Calculated properties

- RbClF in I4/mmm: SevenNet-l3i5 (machine-learned potential) polycrystalline shear modulus in the Voigt-Reuss-Hill approximation 6.95 GPa, E_VRH 18.41 GPa, elastic tensor component C11 30.09 GPa, elastic tensor component C12 11.33 GPa, elastic tensor component C13 7.71 GPa, elastic tensor component C33 44.05 GPa
- Ti2RuNiBi2 in I-42d, +1.6% biaxial strain in the (001) plane: GGA-PBEsol strain energy 6.421 meV atom⁻¹, avg. in-plane stress (+ = tension) 3.338 GPa
- TaNi6Si in P4/mmm: GGA-PBEsol E_f -0.4 eV/atom
- CaCoPtSi2 in I-4m2: SevenNet-0 (machine-learned potential) elastic tensor component C44 41.19 GPa, polycrystalline Poisson's ratio ν (Hill average) 0.356, longitudinal acoustic velocity (polycrystalline average) 4.878 km s⁻¹, transverse elastic wave velocity in the polycrystal 2.308 km s⁻¹, θD from elastic constants 305.4 K
- ordered Ba0.5Sr0.5Si2 in P6/mmm: PET-OMat-S (machine-learned potential) V/N 24 A^3/atom
- ScIrCo2 in P4/mmm: MACE-MPA-0 (machine-learned potential) V/N 14 A^3/atom
- chalcopyrite MgGeAs2: r2SCAN meta-GGA V/N 25 A^3/atom
- ordered VS1.5Se0.5 in P3m1, fixed Cr2S3Se cell: r2SCAN+D3(BJ) net magnetic moment μ 0.3 μ_B/atom